Calculated properties

According to OFR2, Al1 Ga1 Ge1 Rh2 [#8] (remark: doubtful: it includes the strain energy of another functional's geometry) has an alloy formation enthalpy from the P-3m1 parent compounds Rh₂Ga₂Ge and Rh₂Al₂Ge of -4.471 meV per atom.